Calculated properties

We ran PET-MAD-S 1.6 (machine-learned potential) on the Mg2Au3Cu(010) surface in Cmmm, no. 65 (film 6.7 angstroms in thickness) and found that its surface energy per unit area is 1.02 J/m².
We ran N12-SX on the RbTlI2(10-10) surface in R-3m, no. 166 (film 5.8 angstroms in thickness) (remark: doubtful: a label or description may not fit the structure that was computed) and found that its calculated lowest direct bandgap is 3.592 eV.
When the Ag5Al(010) surface in Cmmm, no. 65 (film 12.1 angstroms in thickness) is calculated with DFT-HSE06 (remark: doubtful: it includes the strain energy of another functional's geometry), the surface energy per unit area is 0.89 J/m².
When substitutional As on the P site (site 3 of 4) in PtSi4P4 in P1, no. 1 (12.5% As doping) is calculated with DFT-HSE06, the calculated width of the largest electronic gap close to EF is 0.395 eV and the calculated gap between the highest occupied and lowest unoccupied levels is 0.395 eV.
When the Rb4IrO4(100) surface in I4/m, no. 87 (film 4.1 angstroms in thickness) is calculated with DFT-r2SCAN (remark: not the ground state), the electron affinity (EA) is 1.13 eV.
When Mg substituting for Hf in Hf2S in P63/mmc (1 in 16) is calculated with r2SCAN+rVV10, the ΔE_sub is 0.70 eV.
In the lab, undoped MnF2 (rutile, P42/mnm) shows a band gap of 9.0 eV. We ran DD-RSH-CAM on Co substituting for Mn in MnF2 in Pbcn (1 in 8) and found that its calculated width of the largest electronic gap close to EF is 8.279 eV, its calculated gap between the highest occupied and lowest unoccupied levels is 8.279 eV, its total magnetic moment per cell is 2 μB and its largest on-site spin moment is 4.721 μB.
When MgTi2Sn in P4/mmm is calculated with WC, the electronic DOS in a window of about ±0.4 eV centered on the Fermi energy is 1.046 states/eV per atom.
When Au substituting for Ag (site 1 of 2) in Pt3Ag4 in R3 (1 in 16) is calculated with DFT-r2SCAN, the ΔE_sub is -0.04 eV.
We ran DFT-r2SCAN on In substituting for Ge (next to 1 Ge and 4 Rh) in Y2IrRh3Ge4 in C222 (1 in 12) and found that its a-axis length is 5.850 Å, its unit cell dimension b is 5.849 Å, its lattice parameter c is 10.37 Å, its doped-site bond distance d_avg, averaged over the 5 nearest neighbours is 2.596 Å and its relative change in volume per atom is 1.720 %.
We ran DFT-HSE06 on a neutral Ti-on-Al antisite defect (site 1 of 2) in Ti2TaRu6Al3 in P-3m1, no. 164 (supercell of 36 atoms) and found that its electronic DOS in a window of about ±0.4 eV centered on the Fermi energy is 0.447 states/eV per atom.
We ran DFT (LDA) on Ca3InN3 in P63/m and found that its calculated electronic band gap is 0.57 eV.
When the Na2UO3(010) surface in C2/m, no. 12 (film 5.1 angstroms in thickness) is calculated with HISS, the magnetic moment per atom is 0.33 μB/atom.
We ran DFT-PBEsol on Cu3Ag3Sn2Sb2 in Pm, no. 6 and found that its crystal density is 8.726 g/cm^3, its mean NN distance is 2.661 Å, its a-axis length is 5.382 Å, its unit cell dimension b is 4.240 Å, its β (conventional cell) is 99.02 ° and its mean interatomic distance between silver and its 10 nearest neighbouring atoms is 2.870 Å.
We ran DFT-PBEsol on a neutral Ni monovacancy in YNi6Ge6 in P-31m, no. 162 (supercell of 39 atoms) and found that its electronic DOS in a window of about ±0.4 eV centered on the Fermi energy is 0.539 states/eV per atom.
We ran optB88-vdW on Mo12PtGe3 in Pmmm and found that its electronic DOS in a window of about ±0.4 eV centered on the Fermi energy is 0.548 states/eV per atom.
We ran HISS on Cu3SbSe4 in I-42m and found that its electronic DOS in a window of about ±0.4 eV centered on the Fermi energy is 0.059 states/eV per atom.
We ran v2-sregTM on the ZrRuPdGa(100) surface in I-4m2, no. 119 (film 8.4 angstroms in thickness) and found that its work function is 4.07 eV.
When substitutional Al on the Sn site in D019 Ti3Sn in P63/mmc, no. 194 (1 out of 6) is calculated with DFT-r2SCAN, the electronic DOS in a window of about ±0.4 eV centered on the Fermi energy is 1.047 states/eV per atom.
When the Sr6InAl(100) surface in I4/mmm, no. 139 (film 5.7 angstroms in thickness) is calculated with DFT-HSE06, the work function is 2.67 eV.
We ran DFT-HSE06 on Mg7ZnSeTe7 in Pmm2, no. 25 and found that its mean interatomic distance between zinc and its 4 nearest neighbouring atoms is 2.702 Å.
We ran DFT (LDA) on substitutional P on the Te site in TaMo3Se7Te in P3m1, no. 156 (1 out of 4) (remark: doubtful: the cells may differ in a second way, such as a distortion that only some of them made, so their differences needn't come from the stated change) and found that its electronic DOS in a window of about ±0.4 eV centered on the Fermi energy is 0.329 states/eV per atom.
We ran vdW-DF3-opt2 on the PbCd4Te5(100) surface in Imm2, no. 44 (film 6.9 angstroms in thickness) (remark: doubtful: it includes the strain energy of another functional's geometry) and found that its surface energy per unit area is 0.30 J/m².
We ran OFR2 on a neutral H interstitial defect in Ti2TaAl9 in Fmmm, no. 69 (supercell of 36 atoms) and found that its electronic DOS in a window of about ±0.4 eV centered on the Fermi energy is 0.314 states/eV per atom.